Computed values

CdPbAs2 (Ama2), on the lattice of CdSnAs2 / WC / density of states within about 0.4 eV of the Fermi level: 0.178 states/eV per atom
Ir5Co (C2/m), spins 120° spiral / PBEsol / density of states within about 0.4 eV of the Fermi level: 1.195 states/eV per atom / largest spin moment on one atom: 0.072 μB
Bi1 Pt16 Sb1 (C2/m) / HSE06 / density of states within about 0.4 eV of the Fermi level: 0.736 states/eV per atom
Co2 Mo1 Ni7 W2 (C2/m) / r²SCAN / density of states within about 0.4 eV of the Fermi level: 0.945 states/eV per atom